Computed values

Within r2SCAN+rVV10, ordered CdSe0.25S0.75 (210) [Pmn21, orthorhombic] is found to have a surface energy σ of 0.50 J/m2.
Within GGA-PBEsol, ScO [Pmmn] is found to have a crystal density of 3.58 g/cm3, an E_compound − E_competing phases of 83 meV/atom and an electronic DOS g(EF) of 0.23 per eV per atom.
Rb2Cr2O7 [P-1] was studied in HSE, where its calculated direct band gap equals 4.23 eV.
Within HSE, GeS3 [P21/m, monoclinic] is found to have a calculated band gap Eg of 1.18 eV. In the lab, GeS3 (amorphous) shows an optical gap of 2.73 eV.
ZrGeTe [P4/nmm, tetragonal] was studied in r2SCAN+rVV10, where its shear modulus equals 42 GPa and its Young's modulus (Y) equals 99 GPa.
Within r²SCAN, Hf2Zn (105) [I4/mmm, tetragonal] is found to have an electron work function of 3.98 eV.
Within r2SCAN+U, LiNiSnO4 [Imma, orthorhombic] (remark: the crystal is unstable) is found to have an energy required to liberate one O2 molecule of -0.62 eV per molecule.
Within r²SCAN, Ba3Y2O6 [I4/mmm, tetragonal] is found to have a depth of the in-gap state of the self-trapped hole of 1.38 eV and a self-trapping energy of the hole polaron of 0.44 eV.
A sodium interstitial in TeSe [P1, triclinic] was studied in the study of a defect (r2SCAN+rVV10, against HSE06's band edges), where its defect formation enthalpy at mid-gap EF under the growth conditions most favourable to the defect equals 1.29 eV and its energy to form the interstitial from its elemental reservoir at a mid-gap Fermi level equals -0.95 eV.
Within r2SCAN+U, BiZnVO5 [P21/c, monoclinic] is found to have a crystal density of 6.02 g/cm3 and an E_compound − E_competing phases of 11 meV/atom.
Within r²SCAN, Sc2SbS [R-3m, rhombohedral] is found to have a crystal density of 4.75 g/cm3, an E_compound − E_competing phases of 76 meV/atom, a cohesive energy (E_coh) of 4.93 eV atom⁻¹ and an electronic DOS g(EF) of 0.47 per eV per atom.
Within r2SCAN+rVV10, Sc2ZrO [Cmmm] is found to have an enthalpy of formation of -1.61 eV atom⁻¹.
Within r2SCAN+rVV10, alpha-potassium tetrabromozincate (10-1) is found to have a valence band maximum below the vacuum level of 6.02 eV.
Ca3Al2P4 [C2/c] was studied in HSE, where its calculated band gap Eg equals 1.90 eV.
MgTi3N4 (100) [I4/mmm, tetragonal] was studied in r²SCAN (remark: on (100), C next to Ti, H to N), where its r2SCAN energy of CH4 fragments coadsorbed on neighboring sites equals 0.96 eV.
Within HSE, LuMgCrS4 [Imma, orthorhombic] is found to have a calculated direct band gap of 2.60 eV.
Within r2SCAN+U ΔSCF, scaled to measurement, melilite-type La2Be2GeO7 is found to have an est. first 4f-to-5d transition energy of Ce(III) in absorption of 3.51 eV.
Within r2SCAN+rVV10, ordered Ga0.5Al0.5N [P3m1, trigonal] is found to have a shear modulus of 122 GPa and a Young's modulus (Y) of 306 GPa.
Ni2TiO4 [Fd-3m] was studied in HSE, where its average volume per atom equals 10.3 Å³ per atom.
Nb2PdSn [Fm-3m, cubic] was studied in r²SCAN, where its enthalpy of formation equals -0.02 eV atom⁻¹.
Within r²SCAN, tantalum diantimonide [C2/m, monoclinic] is found to have an average volume per atom of 22.8 Å³ per atom.
Within r²SCAN, Fe7Co2 (10-16) [P-3m1, trigonal] is found to have an electron work function of 4.15 eV.
A dilute Cu dopant in Ti4C3 [C2/m, monoclinic] was studied in r²SCAN, where its solution energy of Cu equals 1.63 eV, its copper solution energy E_sol at saturation equals 1.67 eV, its misfit volume of Cu equals 11.3 Å3 and its enthalpy of solution at saturation relative to that from the pure element equals 0.04 eV.
Within GGA-PBEsol, famatinite (Cu3SbS4) is found to have a bulk modulus K of 82 GPa.